First-principles data

PBEsol predicts that a neutral palladium-on-zinc antisite defect (4-fold site) in Ba2PdZn3Ga4 [P-4m2] (30-atom cell, chemical potentials of the pure elements) has an E_f of -0.84 eV. PBEsol gives a neutral tin self-interstitial in Y3Pt12Sn [P4/mmm] (32-atom cell, chemical potentials of the pure elements) an E_f of 3.08 eV. WC predicts that a neutral Mo vacancy (5-fold site) in Ta3WMo2N4 [P4mm] (40-atom cell, from the pure elements) (remark: doubtful: it includes the strain energy of another functional's geometry) has an E_f of 1.14 eV. PBEsol predicts that a neutral Al interstitial in Ag5Al [P4/mmm] (24-atom cell, Ag-rich) has an E_f of 2.71 eV. r2SCAN+SOC gives a neutral silver vacancy in AgZn2GaO4 [I-42m] (32-atom cell, chemical potentials of the pure elements) (remark: doubtful: it includes the strain energy of another functional's geometry) an E_f of 1.14 eV. r2SCAN gives a neutral Li interstitial in Pb4Sn3S5Se2 [Cm] (42-atom cell, from the pure elements) (remark: doubtful) an E_f of -0.40 eV. PET-OMAD-S (machine-learned potential) predicts that a neutral palladium vacancy (site 2 of 7) in Pd11In5 [P2/m] (In-rich limit, 32-atom supercell) has an E_f of 0.45 eV. GAM predicts that a neutral nitrogen vacancy (next to 3 In, 1 Sc and 2 Y) in Y2Sc3In3N8 [Cmm2] (32-atom cell, chemical potentials of the pure elements) (remark: doubtful: it includes the strain energy of another functional's geometry) has an E_f of 1.03 eV. MACE-MPA-0 (machine-learned potential) predicts that a neutral strontium-on-lanthanum antisite defect in SrLa2Ni9 [R-3m] (36-atom cell, chemical potentials of the pure elements) has an E_f of 1.24 eV. r2SCAN gives a neutral interstitial hydrogen atom in Ti5CrC2N4 [P1] (24-atom cell, chemical potentials of the pure elements) an E_f of 1.73 eV. PBEsol gives a neutral strontium vacancy in SrLa2HfO6 [R3] (40-atom cell, chemical potentials of the pure elements) an E_f of 8.44 eV. r2SCAN+rVV10 gives a neutral Fe vacancy in TiFe2Ga [Fm-3m] (32-atom cell, from the pure elements) (remark: doubtful) an E_f of 0.46 eV. PBEsol gives a neutral lanthanum vacancy (next to 4 Ge, 4 La, 8 Ni and 6 P) in La2Ni4GeP3 [P4mm] (30-atom cell, chemical potentials of the pure elements) an E_f of 4.48 eV. PBEsol gives a neutral ruthenium vacancy in Ru3Te8 [R-3] (Ru-rich limit, 33-atom supercell) an E_f of 1.16 eV. r2SCAN gives a neutral S-on-Pt antisite in VPtS4 [C2/m] (36-atom cell, from the pure elements) (remark: doubtful: it includes the strain energy of another functional's geometry) an E_f of 2.26 eV. PBEsol gives a neutral gallium-on-titanium antisite defect in TiMo2GaC2 [P63/mmc] (48-atom cell, chemical potentials of the pure elements) an E_f of 5.35 eV.